| Formula | Symmetry | Method | Remark | E_form [eV per atom] |
|---|---|---|---|---|
| Fe7Ga3 | C2/m, #12 | r2SCAN+rVV10 | - | -0.12 |
| GeGaSbSe | P3m1, #156 | BLYP+D3 | doubtful: it relaxed to a cell whose proportions differ from the given one's by over 8% | -0.33 |
| V2PdLi | P4/mmm, #123 | RPA@r2SCAN | - | 0.07 |
| Au2InAsSe4 | I-4 | DFT-PBEsol | - | -0.02 |